Q: What does BEEF-vdW give for a Hf2IrPd(001) slab (space group C2/m) (19.9 Å film) (remark: doubtful: it includes the strain energy of another functional's geometry)?
A: The E_surf is 1.88 J/m².

Q: What does hybrid DFT (HSE06) give for the (100) surface of BaMgAu (space group P4/nmm) (13.4 Å film) (remark: doubtful: it includes the strain energy of another functional's geometry)?
A: The E_surf is 0.60 J/m².

Task: estimate the MS-PBEl result for a Co4Ni(100) slab (space group C2/m) (10.6 Å film) (remark: doubtful: it includes the strain energy of another functional's geometry).
Answer: E_surf 2.56 J/m²

Q: What does HSEsol give for the (10-10) surface of Mg3Pt2PdGa3 (space group P-62m) (6.0 Å film) (remark: doubtful: it includes the strain energy of another functional's geometry)?
A: The E_surf is 1.43 J/m².

Q: What does hybrid DFT (HSE06) give for the (11-20) surface of Ca2MgO3 (space group P-3m1) (6.5 Å film)?
A: The E_surf is 1.46 J/m².

Task: estimate the r2SCAN+D3(BJ) result for a tetragonal GeP(110) slab (10.0 Å film).
Answer: E_surf 0.80 J/m²

Task: estimate the hybrid DFT (HSE06) result for the (100) surface of BaSr4Ca8 (space group C2/m) (18.9 Å film) (remark: doubtful: it includes the strain energy of another functional's geometry).
Answer: E_surf 0.49 J/m²

Q: What does DFT (PBEsol) give for a L12 CrPt3(311) slab (4.7 Å film)?
A: The E_surf is 2.36 J/m².

Q: What does hybrid DFT (HSE06) give for a Pt3Zn2(10-11) slab (space group R-3m) (9.7 Å film) (remark: doubtful: it includes the strain energy of another functional's geometry)?
A: The E_surf is 1.70 J/m².

Task: estimate the DFT (LDA) result for a NaTlO2(101) slab (space group I4_1/amd) (12.8 Å film) (remark: doubtful: it includes the strain energy of another functional's geometry).
Answer: E_surf 0.65 J/m²

Q: What does DFT (PBEsol) give for the (100) surface of TaPd8 (space group I4/mmm) (12.4 Å film)?
A: The E_surf is 2.14 J/m².

Q: What does DFT (r2SCAN) give for a Ti3CN2(001) slab (space group Cmcm) (8.5 Å film)?
A: The E_surf is 1.53 J/m².

Q: What does DFT (PBEsol) give for a VCr8(100) slab (space group I4/mmm) (17.0 Å film) (remark: doubtful: a missing or small moment may come from starting with too little spin, or none)?
A: The E_surf is 4.11 J/m².

Q: What does DFT (r2SCAN) give for a LaIrAuAl5(010) slab (space group Imm2) (11.0 Å film)?
A: The E_surf is 1.43 J/m².

Task: estimate the SOGGA result for a NaCuF3(001) slab (space group Pnma) (5.4 Å film) (remark: doubtful: it includes the strain energy of another functional's geometry).
Answer: E_surf 0.29 J/m²

Task: estimate the r2SCAN+SOC result for a VRuAg2(100) slab (space group P4/nmm) (8.8 Å film) (remark: doubtful: it includes the strain energy of another functional's geometry).
Answer: E_surf 1.84 J/m²

Task: estimate the hybrid DFT (HSE06) result for a Pd2Bi(010) slab (space group Cmc2_1) (18.2 Å film) (remark: doubtful: it includes the strain energy of another functional's geometry).
Answer: E_surf 0.88 J/m²

Task: estimate the HSEsol result for a La6RhCo2(11-20) slab (space group P-31m) (13.9 Å film) (remark: doubtful: it includes the strain energy of another functional's geometry).
Answer: E_surf 0.92 J/m²

Q: What does DFT (PBEsol) give for a NiSbO2(110) slab (space group C222_1) (8.8 Å film)?
A: The E_surf is 0.33 J/m².

Q: What does DFT (r2SCAN) give for the (010) surface of TaW2Mo (space group Immm) (6.7 Å film)?
A: The E_surf is 3.40 J/m².

Task: estimate the r2SCAN+rVV10 result for the (11-20) surface of PbGeTeO6 (space group P312) (7.7 Å film).
Answer: E_surf 1.23 J/m²

Task: estimate the CHGNet 0.3.0 (machine-learned potential) result for a VAlF5(001) slab (space group Immm) (3.8 Å film).
Answer: E_surf 0.94 J/m²

Task: estimate the DFT (r2SCAN) result for a Cs2NiPo2(010) slab (space group Immm) (12.6 Å film).
Answer: E_surf 0.34 J/m²

Q: What does SevenNet-l3i5 (machine-learned potential) give for the (010) surface of Ca2PtAu (space group P21/m) (6.6 Å film)?
A: The E_surf is 0.62 J/m².